Computed values

formula & symmetry & system & functional & remark & result \\
\hline
Ag2SrSe2 & I4/mmm & - & LDA & - & cell volume per atom 21.7 Å3/atom \\
RhW & Pmma & biaxially strained by +2.4% in the (010) plane, cell otherwise fixed & HSE06 & without LO-TO splitting & highest-frequency Γ mode without LO–TO splitting 187 cm-1 \\